| crystal | symmetry | method | result |
|---|---|---|---|
| Bi2MgRuO6 | P21/c | r2SCAN | E_coh 4.53 eV/atom; crystal density 8.54 g cm⁻³; DFT+SOC formation energy -1.479 eV/atom |
| BaIrF6 | R-3m | HSE06 | calculated bandgap energy 2.1 eV |